1. Fd-3m TiW(100) [bcc (100)] on I4/mmm Ba2HfS4(001): r2SCAN+rVV10 minimum interfacial distance 2.48 Å, interface dipole Δ 1.51 eV
2. Im-3m Nb(110) on Pm-3m RbMnF3(110): r2SCAN+rVV10 minimum interfacial distance 2.22 Å, interface dipole Δ 0.50 eV
3. Pm-3m TbHg(110) on Ima2 Ca2Ga2O5(010): r2SCAN+rVV10 minimum interfacial distance 2.21 Å, interface dipole Δ 0.08 eV
4. fcc Al(111) on rhombohedral ZnSnF6(01-12): r2SCAN+rVV10 minimum interfacial distance 1.85 Å, interface dipole Δ -1.62 eV